Simulation summary

TiNbRu4Al2 (space group R-3m) / r²SCAN / a 4.316 Å / c 21.14 Å / mass density 8.749 g/cm³ / average nearest-neighbor distance 2.623 Å / distance from niobium to the closest atom in its first coordination shell 2.645 Å / maximum distance from Nb to its first-shell neighbors 2.645 Å